| Formula | Space group | Method | Energy of mixing from LiNbFeSn and LiNbOsSn in the F-43m structure [meV/atom] |
|---|---|---|---|
| Fe1 Li3 Nb3 Os2 Sn3 | Imm2, #44 | mBEEF | 5.237 |